DFT results

When CH2C adsorbed on Ir(100) is calculated with RPBE//rev-vdW-DF2 (remark: the same calculation in rev-vdW-DF2 missed its lab check), the formation energy relative to CH4(g) and H2(g) is 2.07 eV.

When Al(CH3)(N(CH3)2) adsorbed on Al-terminated D0₂₃-ZrAl3(110) is calculated with r2SCAN+rVV10//rev-vdW-DF2 (remark: the same calculation in rev-vdW-DF2 missed its lab check), the formation energy w.r.t. Al(s) + CH4(g) + NH3(g) + H2(g) is 0.70 eV.